Calculated properties

compound & symmetry & system & method & remark & estimated mean kink–kink distance for noninteracting thermal kinks at T = 25 °C [nm] & estimated mean kink–kink distance for noninteracting thermal kinks at T = 200 °C [nm] & estimated mean kink–kink distance for noninteracting thermal kinks at T = 400 °C [nm] \\
\hline
cubic Ir & Fm$\bar{3}$m & kink in a step parallel to the [1$\bar{1}$0] direction on the (110) facet, modeled as a stepped and kinked (10 11 $\bar{2}$) surface, not reconstructed, inter-kink distance = 10.8 Å, terrace width = 10.1 Å & RPBE on rescaled PBEsol geometries & the same calculation in r2SCAN+rVV10 missed its lab check; not converged with the slab's thickness or the k-mesh & 24000 & 280 & 29 \\